Computed values

| Crystal | Symmetry | Method | Directionally averaged hole effective mass (harmonic mean) [m_0] | Voigt–Reuss–Hill shear modulus [GPa] | E_VRH [GPa] | Highest phonon frequency at q = 0 for the cell used in the calculation [cm⁻¹] | Alloy formation enthalpy from the I41/a parent compounds Li4NH and Li4PH [meV atom⁻¹] | Poisson's ratio (Hill) |
|---|---|---|---|---|---|---|---|---|
| Li8PNH2 | I-4 | DFT (PBEsol) | 1.675 | 7.99 | 22.34 | 893.5 | 29.35 | 0.398 |